Compound, Case, Method, Remark, "Solute segregation energy, referenced to a substitutional site in bulk Ru (negative values favour segregation) [eV]"
Ge at the Σ13 (31-40)[0001] symmetric tilt grain boundary in hcp Ru, "solute swapped for a Ru atom 0.7 Å from the plane of the boundary, one per 0.83 nm² of boundary area", r²SCAN, this method missed its lab check, -0.67